First-principles data

CoPtPd2Si4 in #6 by PBEsol -> shortest distance from Si to its first shell of neighbours 2.307 Å, longest distance from Si to its first shell of neighbours 2.640 Å
CoNiGeSi in P21 by PBEsol -> shortest distance from Si to its first shell of neighbours 2.306 Å, longest distance from Si to its first shell of neighbours 2.844 Å
Ge3Si5 in #8 by r²SCAN -> shortest distance from Si to its first shell of neighbours 2.324 Å, longest distance from Si to its first shell of neighbours 2.470 Å
GeSiO4 in #5 by r²SCAN -> shortest distance from Si to its first shell of neighbours 1.611 Å, longest distance from Si to its first shell of neighbours 1.620 Å
SnSiO4 in #14 by PBEsol -> shortest distance from Si to its first shell of neighbours 1.742 Å, longest distance from Si to its first shell of neighbours 1.886 Å
PdNi3Ge2Si2 in #6 by PBE -> shortest distance from Si to its first shell of neighbours 2.324 Å, longest distance from Si to its first shell of neighbours 2.866 Å
WSiC2 in #6 by PBE -> shortest distance from Si to its first shell of neighbours 1.843 Å, longest distance from Si to its first shell of neighbours 1.991 Å
high-temperature clinoenstatite (magnesium metasilicate) in #15 by PBE -> shortest distance from Si to its first shell of neighbours 1.615 Å, longest distance from Si to its first shell of neighbours 1.691 Å